Simulation summary

At the mBEEF level, Rb5KO2Te in P4/mmm shows an enthalpy of formation of -1.10 eV per atom.
At the r²SCAN level, KSr2InBr6 in R3 shows an enthalpy of formation of -2.09 eV per atom.
At the r²SCAN level, BaCaPI in R3m shows an enthalpy of formation of -1.70 eV per atom.
At the LDA level, SrAlSi in I4₁md (remark: doubtful: it includes the strain energy of another functional's geometry) shows an enthalpy of formation of -0.42 eV per atom.
At the PBEsol level, InGa3Sb4 in Cm shows an enthalpy of formation of -0.10 eV per atom.
At the BEEF-vdW level, zinc metatitanate in P1̄ shows an enthalpy of formation of -2.36 eV per atom. Experiment gives ZnTiO3 (R-3) a formation enthalpy of -309.1 kcal/mol (298 K).
At the MACE-MPA-0 (machine-learned potential) level, LaCo2Ge2 in I4/mmm shows an enthalpy of formation of -0.60 eV per atom.
At the r²SCAN level, MoPd2 in Cmcm shows an enthalpy of formation of -0.09 eV per atom.
According to HSE06, Ti₂RuAl in Immm has an enthalpy of formation of -0.60 eV per atom.
At the PBEsol level, TaTi₃Mo₄ in Pmmm shows an enthalpy of formation of -0.08 eV per atom.
At the rVV10 level, AgInP₂Se₅S in P1 shows an enthalpy of formation of -0.22 eV per atom.
According to revTPSS, Pb3S2Se in P-3m1 has an enthalpy of formation of -0.55 eV per atom.
At the PET-OMat-S (machine-learned potential) level, Fe5Ga in C2/m shows an enthalpy of formation of -0.08 eV per atom.
At the rev-vdW-DF2 level, ScGeTe₃ in P3̄1m shows an enthalpy of formation of -0.69 eV per atom.
At the r²SCAN level, Ag₂Zn₄AlSi in P6̄m2 shows an enthalpy of formation of 0.24 eV per atom.
According to SevenNet-l3i5 (machine-learned potential), Sc₄InSnC₂ in P6̄m2 has an enthalpy of formation of -0.63 eV per atom.